Simulation summary

1. magnesium wolframate (MgWO$_4$) (space group Cmmm): r2SCAN magnetic moment 0.00 μB/atom
2. Sc$_3$Rh$_4$Al (space group P4/mmm): r2SCAN shear modulus 72 GPa, Young's modulus 189 GPa
3. Rh2Ge (space group Fm-3m), (211) surface: r2SCAN surface energy 1.84 J/m2
4. AlSiP3 (space group Pnma): r2SCAN+rVV10 bulk modulus 80 GPa